{"compound": "In-Ga-Zn oxide (amorphous, 4:1:1 metal atomic ratio)", "system": "In atom (neighbours O at 2.08, 2.13, 2.13, 2.15 and 2.35 Å; nearest metal In at 3.19 Å; 2.75 Å from the defect) at an O vacancy (charge +2; the missing O was bonded to 2 In and 2 Zn; nearest metals In at 2.0 Å, Zn at 2.4 Å, In at 2.7 Å, Zn at 2.8 Å and In at 3.4 Å)", "method": "HSE06 on r²SCAN geometries", "remark": "such values missed their lab check, which had only other elements; a learned potential made the glass; includes a lasting rearrangement of the glass", "¹¹⁵In quadrupole coupling C_Q (eQV_zz/h) [MHz]": -223, "EFG asymmetry parameter η": 0.63}
{"compound": "Rh80O20 with an amorphous structure", "system": "generated by melt quenching", "method": "GGA-PBEsol", "remark": "a learned potential made the glass", "d_min(O–O) [angstrom]": 2.43, "closest O···Rh contact [angstrom]": 1.90, "d_min(Rh–Rh) [angstrom]": 2.39}
{"compound": "the reaction SiCl3F* → SiCl3* + F* on Si-terminated tetragonal MoSi2(112)", "method": "optB88-vdW//rev-vdW-DF2", "remark": "the same calculation in rev-vdW-DF2 missed its lab check", "barrier height from the adsorbed reactant to the transition state [eV]": 1.11, "transition-state energy relative to the gas-phase reactant [eV]": 0.62}
{"compound": "gaseous AlBr3(OMe2)", "system": "name: tribromo(dimethyl ether)aluminium", "method": "r²SCAN-D4//ωB97X-D3(BJ)", "remark": "not checked against measurements", "vertical ionization potential [eV]": 9.32, "IP_ad [eV]": 9.15, "EA (adiabatic, anion made up of loosely associated fragments) [eV]": 0.54, "anion VDE (anion is a weakly bound complex of fragments) [eV]": 2.89}
{"compound": "the gas-phase ion-pair formation e⁻ + c-C4H2F4 → C4HF4⁺ (SMILES FC1(F)[C]=CC1(F)F) (rearranged) + H⁻ + e⁻", "system": "parent molecule: 3,3,4,4-tetrafluorocyclobutene", "method": "ωB97M-V//ωB97X-D3(BJ)", "remark": "not checked against measurements", "thermochemical threshold at 0 K [eV]": 11.80}
{"compound": "reaction CoCp(CO)2* → CoCp(CO)* + CO* on Co/Si-terminated CoSi(100)", "method": "RPBE//rev-vdW-DF2", "remark": "this method puts whole depositions too far uphill", "reaction energy with each species adsorbed separately [eV]": -1.19}
{"compound": "isolated neutral Ar–Rh diatomic system", "system": "μ < 0 if Rh is δ−, lowest-energy electronic solution found", "method": "scalar-relativistic r²SCAN", "μ at 0.6 Å separation [D]": -0.82, "μ at 0.7 Å separation [D]": -0.55, "μ at 0.8 Å separation [D]": 0.24, "μ at 0.9 Å separation [D]": 0.98, "μ at 1 Å separation [D]": 1.78, "μ at 1.1 Å separation [D]": 2.14}
{"compound": "Si/Sn co-substituted ZrO2 (monoclinic, P21/c) with cation fractions of 6.25% and 6.25%, respectively", "system": "zero pressure, one Zr28Si2Sn2O64 SQS", "method": "r²SCAN+rVV10", "remark": "not checked against measurements; the monoclinic phase is strongly distorted; a more distorted form of the stress-free monoclinic phase is lower", "⟨ε_∞⟩": 4.74}
{"compound": "amorphous HfO2 film surface with an areal OH density of 6.7/nm²", "system": "tricarbonyl(trimethylenemethane)ruthenium adsorbed on a full inhibitor layer of (dimethylamino)trimethylsilane (bound by SiMe3(NMe2) + H* → SiC3H9* + C2H7N; 2.5 per nm²), less one molecule per cell,, surface cell area 1.19 nm²", "method": "r²SCAN+rVV10", "remark": "one patch of a glass that a learned potential made", "nearest-neighbour distance from the molecule's C to surface H [angstrom]": 2.45, "vertical distance of the precursor's Ru above the undisturbed layer's highest heavy atom [angstrom]": -0.9, "adsorbate net charge from Bader analysis [e]": -0.01}
{"compound": "gas-phase reaction SiH3OH → SiH2O + H2", "method": "transition-state theory on CCSD(T)//PBE0-D3(BJ) with Lindemann falloff", "remark": "the same calculation in ωB97M-V missed its lab check on main-group rates", "log10 of the rate coefficient in s⁻¹ at 300 °C with N2 as bath gas at 100 Pa": -12.5}
{"compound": "clean (110) surface of tungsten", "system": "reaction [CH3S]* + HfCp(NMe2)3 → NMe2* + [CH3S]Hf(C5H5)(NMe2)2 (HfCp(NMe2)3 = (cyclopentadienyl)tris(dimethylamido)hafnium) at a full inhibitor layer of methanethiol (bound by MeSH → CH3S* + ½ H2; 8.1 per nm²), 1.48 nm² periodic slab, gas held at 10 Pa", "method": "transition-state theory on r²SCAN+rVV10", "remark": "not checked against measurements; from a constrained structure, not a true saddle; the final products' energy is unknown; with estimated vibrations", "log10 of the net rate per site in s⁻¹ at 150 °C, ignoring competing reactions": -67.6, "log10 of the net rate per site in s⁻¹ at 250 °C, ignoring competing reactions": -56.1, "log10 of the net rate per site in s⁻¹ at 350 °C, ignoring competing reactions": -48.2}
{"compound": "the first transition state in the aqueous cleavage of the Si-O bond of Si(CH3)3-OSi(OH)3 (a cluster model of a silylated oxide or low-k film) by F⁻ with NH4⁺", "system": "3 further explicit waters, etchant at 1 mol/L, its parts already together, associative path; at this point: Si-F forms", "method": "ωB97M-V/SMD//B3LYP-D4", "Si-O Wiberg bond order (bond to the leaving group)": 0.52, "partial charge on the central Si from IAO population analysis [e]": 1.54, "IAO charge on the leaving O [e]": -1.02, "Wiberg bond index of the forming Si–F bond": 0.21}
{"compound": "Si vacancy near the SiO2/Si0.75Ge0.25(001) interface (Si0.75Ge0.25 strained to Si)", "system": "2.0 Å into the Si0.75Ge0.25 from interface 2, site bonded to 4 Si", "method": "HSE", "remark": "one site in one model", "total spin moment in charge state +2 [Bohr magnetons]": 0.00, "minimum silicon–silicon separation across the vacancy in the +2 charge state [angstrom]": 2.32}
{"compound": "gas-phase reaction AlCl2(NHEt) → AlCl2 + NHEt", "method": "ωB97M-V//PBE0-D3(BJ)", "remark": "not checked against measurements", "ΔH_diss(298 K) of the bond [kJ mol⁻¹]": 421.8, "Gibbs free energy of reaction at 298 K and 1 bar [kJ mol⁻¹]": 370, "Gibbs free energy of reaction at 500 K and 1 bar [kJ mol⁻¹]": 333, "Gibbs free energy of reaction at 700 K and 1 bar [kJ mol⁻¹]": 296}
{"compound": "SiO2 on Si(111)", "system": "Si atom (bonded to 3 O at 1.60 to 1.64 Å and 1 Si at 2.38 Å; 1.3 Å from the defect's centre; 2.2 Å into the amorphous SiO2 from the interface) at an O vacancy (charge 0; 2.2 Å into the amorphous SiO2 from the interface) in a stack", "method": "PBEsol ΔSCF on HSE06 geometries", "remark": "atoms' shifts narrowly missed their lab check; one small model of the interface; the frozen core made Si's shifts 12% too large in test molecules; includes this model's interface dipole", "Si 2p binding energy shift with respect to the average in the interior of defect-free silicon [eV]": 2.44, "initial-state Si 2p CLS vs. the mean line of the defect-free Si interior [eV]": 0.86, "Si 2p final-state shift, referenced to the mean peak position in the interior of the pristine Si [eV]": 1.58}
{"compound": "N1 Sr2", "space_group": "R-3m", "system": "r2SCAN lattice parameters and atomic positions", "method": "HSE06 + Boltzmann transport with a constant relaxation time", "remark": "the same calculation in r2SCAN missed its lab check on Hall coefficients for a constant mean free path; without dispersion, so weakly bound layers or chains may lie too far apart; so anisotropic that a polycrystal's value can lie far from the mean", "ordinary Hall coefficient for B ∥ a and ω_cτ ≪ 1 at 295 K (R_H < 0 for electrons) [×10⁻¹⁰ m³/C]": -7.74, "normal Hall coefficient at 295 K in a weak magnetic field parallel to c (negative for n-type conduction) [×10⁻¹⁰ m³/C]": -5.75, "direction-averaged ordinary low-field Hall coefficient R_H at 295 K (negative for electrons) [×10⁻¹⁰ m³/C]": -7.08}
{"compound": "reaction Ti(cyclo[CCHCHCHCH])Cl3* → TiCl3* + cyclo[CCHCHCHCH]* on Si-terminated TiSi(210) (axes b < c < a)", "method": "optB88-vdW//rev-vdW-DF2", "remark": "this method puts whole depositions too far uphill; a bond is so stretched that an adsorbate may be little more than its pieces", "reaction energy with each species adsorbed separately [eV]": -0.07}
{"compound": "gas-phase dissociative electron attachment e⁻ + tBu-dad → (CH3)3CNCH⁻ + (CH3)3CNCH", "system": "parent molecule: 1,4-di-tert-butyl-1,4-diazabutadiene", "method": "r²SCAN-D4//ωB97X-D3(BJ)", "remark": "not checked against measurements", "thermochemical threshold at 0 K [eV]": 3.19}
{"compound": "a bilayer of α-In2Se3 (fourfold side up) on α-In2Se3 (fourfold side down) in AbBcA BaCcB stacking", "system": "at -1% biaxial strain, sites lettered from the bottom, anions in capitals", "method": "optB86b-vdW", "remark": "not checked against measurements; a layer's own planes slip at some shifts, so it may keep its form only by symmetry; sensitive to the choice of valence shells", "distance from the top atomic plane of the lower layer to the bottom atomic plane of the upper layer [angstrom]": 2.949}
{"compound": "calcium- and zirconium-codoped wurtzite AlN, with 16.7% and 16.7% of cation sites occupied, respectively", "system": "stress-free, single Al32Ca8Zr8N48 special quasirandom structure, collective polarization reversal through the hexagonal-BN-like intermediate", "method": "GGA-PBEsol", "remark": "the same calculation in r2SCAN+rVV10 missed its lab check; real films switch at far lower fields", "intrinsic coercive field from the maximum slope of the switching path, forward [MV/cm]": 16.4, "intrinsic E_c from the steepest slope of the path (backward) [MV/cm]": 15.6}
{"compound": "gaseous GeH2(thf)⁺", "system": "doublet, cation of: dihydrido(tetrahydrofuran)germanium", "method": "ωB97X-D3(BJ)", "Hirshfeld charge of the germanium atom [e]": 0.48, "charge from Hirshfeld population analysis on each terminal H bound to the central Ge [e]": 0.00, "Hirshfeld charge on the tetrahydrofuran ligand [e]": 0.53, "Hirshfeld spin population ρ_spin(Ge)": 0.76, "Hirshfeld spin population ρ_spin of each single-atom H substituent on the central Ge": 0.08, "Hirshfeld spin population on the tetrahydrofuran ligand": 0.07}
{"compound": "SiClF* → SiF* + Cl* step on ruthenium/silicon-terminated CsCl-type RuSi(110)", "method": "RPBE//rev-vdW-DF2", "barrier height from the adsorbed reactant to the transition state [eV]": 0.75}
{"compound": "gaseous tris(dimethylamino)arsine (As(NMe2)3)", "system": "C atom (bonded to 3 H and N; one of 6 alike), in the isolated-molecule limit", "method": "r²SCAN ΔSCF on r²SCAN+rVV10 geometries", "remark": "its lab check passed, but lacked some of these elements", "C 1s core ionization energy (vacuum-level reference, calibrated using one measured peak) [eV]": 290.90, "XPS chemical shift of C 1s vs. C bonded to 4 H in CH4(g) [eV]": 0.05, "C 1s CLS in the initial-state approximation, relative to C bonded to 4 H in an isolated CH4 molecule [eV]": 0.93, "C 1s final-state shift (screening part only) vs. C bonded to 4 H in CH4(g) [eV]": -0.88}
{"compound": "In-Ga-Zn oxide (amorphous, 10:1:1 metal atomic ratio)", "system": "O atom (bonded to 4 In; 3.53 Å from the defect) at interstitial H (charge +1; as a hydroxyl; nearest metals In at 2.5 Å, In at 2.6 Å, In at 2.6 Å, In at 2.9 Å and In at 3.1 Å)", "method": "r²SCAN", "remark": "not checked against measurements; a learned potential made the glass; without the cell's charged background, about 0.2 eV higher per unit of positive charge; with the core hole its sign may differ", "O 1s binding energy shift in the initial-state approximation, relative to the O mean in the pristine film [eV]": 0.35, "O 1s BE shift (initial state only, same atom, defective minus pristine) [eV]": -0.17}
{"compound": "gaseous Ti(SMe)4", "system": "name: tetrakis(methanethiolato)titanium", "method": "binary-encounter-Bethe (BEB) theory on Hartree-Fock orbitals with an ωB97M-V threshold", "remark": "not checked against measurements; Hartree-Fock's electronic state may differ from DFT's", "total EI cross section (10 eV) [Å²]": 0.360, "total EI cross section (12 eV) [Å²]": 2.13, "total EI cross section (15 eV) [Å²]": 5.77, "total EI cross section (20 eV) [Å²]": 12.4, "total EI cross section (30 eV) [Å²]": 21.4, "total EI cross section (50 eV) [Å²]": 28.2}
{"compound": "amorphous SiO2 film surface with an areal OH density of 4.1/nm²", "system": "reaction O-H* + HfCp(NMe2)3 → O-Hf(C5H5)(NMe2)2* + HNMe2 (HfCp(NMe2)3 = (cyclopentadienyl)tris(dimethylamido)hafnium) at a full inhibitor layer of methanesulfonic acid (bound by MeSO3H + OH* → CH3SO3* + H2O; 3.4 per nm²), less one molecule per cell,, surface cell area 1.45 nm²", "method": "ωB97M-V//r²SCAN+rVV10", "remark": "not checked against measurements; a spectator ligand has slipped on or left its metal; one patch of a glass that a learned potential made; the slab has a lower form", "energy change of reaction from isolated reactants to adsorbed products [eV]": -0.54}
{"compound": "MFM capacitor at V = 0 (film: Pca21 Hf0.5Zr0.5O2 (111), both electrodes: Ru (0001))", "system": "10 cation planes thick, ordered alloy, hcp Ru strained to fit the film, abrupt single-domain model, polarization counted from cubic fluorite, planes counted from the interface that the polarization points away from", "method": "r²SCAN+rVV10", "remark": "not checked against measurements", "layer-averaged cation Bader charge (cation layer 1) [e]": 2.57, "layer-averaged cation Bader charge (cation layer 2) [e]": 2.67, "layer-averaged cation Bader charge (cation layer 3) [e]": 2.67, "layer-averaged cation Bader charge (cation layer 4) [e]": 2.67, "layer-averaged cation Bader charge (cation layer 5) [e]": 2.67, "layer-averaged cation Bader charge (cation layer 6) [e]": 2.67}
{"compound": "gas-phase reaction Al(N(CH3)2)2(EtCp) → Al(cyclo[C(CH2CH2)CHCHCHCH])(N(CH3)2) + HN(CH3)2", "method": "transition-state theory on CCSD(T)//PBE0-D3(BJ) with Lindemann falloff", "remark": "the same calculation in ωB97M-V missed its lab check on main-group rates; a bond opens before this saddle, over an unknown barrier", "upper bound on the rate constant as log10(k/s⁻¹), 300 °C, 100 Pa N2": -2.0}
{"compound": "gaseous butanal", "system": "C atom (bonded to 2 H and 2 C; C-C 1.52 Å), in the isolated-molecule limit", "method": "r²SCAN ΔSCF on r²SCAN+rVV10 geometries", "C 1s core ionization energy (vacuum-level reference, calibrated using one measured peak) [eV]": 290.87, "XPS chemical shift of C 1s vs. C bonded to 4 H in CH4(g) [eV]": 0.03, "C 1s CLS in the initial-state approximation, relative to C bonded to 4 H in an isolated CH4 molecule [eV]": 0.70, "C 1s final-state shift (screening part only) vs. C bonded to 4 H in CH4(g) [eV]": -0.67}
{"compound": "gaseous NbOBr", "system": "name: bromooxoniobium", "method": "binary-encounter-Bethe (BEB) theory on Hartree-Fock orbitals with an ωB97M-V threshold", "remark": "not checked against measurements; Hartree-Fock's electronic state may differ from DFT's", "total EI cross section (8 eV) [Å²]": 0.00294, "total EI cross section (10 eV) [Å²]": 0.244, "total EI cross section (12 eV) [Å²]": 0.766, "total EI cross section (15 eV) [Å²]": 2.36, "total EI cross section (20 eV) [Å²]": 4.87, "total EI cross section (30 eV) [Å²]": 7.76}
{"compound": "amorphous In-Ga-Zn oxide (In:Ga:Zn = 1:2:1)", "system": "O atom (neighbours Ga at 1.86 Å (which has 5 O), In at 2.08 Å (5 O), In at 2.08 Å (5 O)), defect-free, quenched sample 2, 1 eV broadening, energy scale calibrated to ZnO's measured peak", "method": "r²SCAN with a full core hole", "remark": "not checked against measurements; a learned potential made the glass", "σ_peak (O K-edge absorption, 1st of 4 peaks) [Mb]": 0.81, "X-ray absorption cross-section σ at the 2nd of 4 O K-edge peaks [Mb]": 0.64, "peak absorption cross section σ_peak at the oxygen K edge (3rd peak out of 4) [Mb]": 0.76, "O K-edge NEXAFS peak height (absolute cross section, 4th of 4 peaks) [Mb]": 0.42}
{"compound": "gas-phase reaction Te(OEt)2 → Te(OEt) + OEt", "method": "PBE0-D3(BJ)", "remark": "not checked against measurements", "ΔH_diss(298 K) of the bond [kJ mol⁻¹]": 220.5, "entropy change of the reaction at 298 K and 1 bar [J/(mol K)]": 201}